First-principles data

tetragonal Li3CoPt4 in I4/mmm | DFT (r2SCAN) | bulk elastic modulus: 135 GPa
orthorhombic Cd5TeSe4 in Imm2 | r2SCAN+rVV10 | bulk elastic modulus: 51 GPa
rhombohedral Li2Co2Rh2Ga5 in R-3m | DFT (r2SCAN) | bulk elastic modulus: 111 GPa
tetragonal Fe11CuAl22 in P4/mmm | DFT (r2SCAN) | bulk elastic modulus: 127 GPa
rhombohedral Th3P2N2 in R-3m | DFT (r2SCAN) | bulk elastic modulus: 112 GPa
La2Th3 in R-3m | r2SCAN+rVV10 | bulk elastic modulus: 40 GPa
rhombohedral magnesium tellurite (MgTeO3) in R-3 | r2SCAN+rVV10 | bulk elastic modulus: 40 GPa
MgCoCuSn in F-43m | DFT (r2SCAN) | bulk elastic modulus: 88 GPa